First-principles data

- Mg6STe5 in P3m1, trigonal: M06-2X computed smallest direct gap 4.747 eV, median ħω of optical transitions 8.098 eV
- FeB-type TiSi in Pnma, +3% shear strain between [010] and [001]: r²SCAN average nearest-neighbor distance ⟨dNN⟩ 2.459 Å, minimum first-shell coordination distance d_min of Ti 2.553 Å, d_max from Ti to its first coordination shell 2.753 Å
- InSe (indium monoselenide) in I4/mmm, tetragonal: DFT-LDA formation energy -0.47 eV atom⁻¹; vs expt.: InSe (phase not stated): formation enthalpy = -118 kJ/mol, or -0.6115 eV/atom (298.15 K)
- Hf2TiPd4P4 in Pm, monoclinic, -2.25% strain along [001], no Poisson relaxation: GGA-PBEsol strain energy 8.383 meV per atom, axial stress under uniaxial loading (tensile positive) -7.703 GPa
- Cd2Sn2ZnSe5 in R3m, rhombohedral, pressure: 4.5 GPa: vdW-DF2 V/N 25.0 Å³/atom
- B19 MoIr: PBEsol+DMFT largest paramagnetic-state d-shell local moment at long times 0.100 μB, maximum short-time (τ = 0) d-shell moment 1.763 μB, quasiparticle mass enhancement 1.074
- Hf2ZrTaW4Si4 in Amm2, orthorhombic: HSE computed bandgap energy 0.00 eV
- TaNi6Cd in P4/mmm: r²SCAN reflectance (589 nm) 65.17 %, Im(ñ) at 589 nm 4.236, refractive index at 193 nm 1.175, Im(ñ) at 193 nm 2.073
- SnSi2O6 in C222, orthorhombic, (001) biaxial strain, ε = -1.2%: r²SCAN harmonic average of the effective mass of holes over crystal directions 1.891 m0, strain energy 1.574 meV per atom, average in-plane stress (tensile positive) -1.145 GPa
- MgB4 (magnesium tetraboride) in Pnma, orthorhombic, (001) biaxial strain, ε = +1.2%: MS-PBEl me* 0.45 m0
- CuMo7 in P4/mmm, tetragonal: WC mean density of states in a window of roughly ±0.2 eV centred on EF 0.875 states/eV per atom
- CFN in Imm2, orthorhombic: rVV10 V/N 15.5 Å³/atom
- Zr8Zn2GaPd in P422, tetragonal: r²SCAN formation energy -0.34 eV atom⁻¹
- omega-titanium, +3.6% [11-20]/[1-100] shear strain: OFR2 mean density of states in a window of roughly ±0.2 eV centred on EF 0.905 states/eV per atom, average vF 2.135 10⁵ m/s, strain energy 4.503 meV per atom, shear stress component 2.317 GPa
- BaO4 in P2/m, monoclinic: rev-vdW-DF2 (remark: doubtful: the cell isn't fully relaxed) formation energy -1.19 eV atom⁻¹
- Hf6NO in P-3: GGA-PBEsol formation energy -1.22 eV atom⁻¹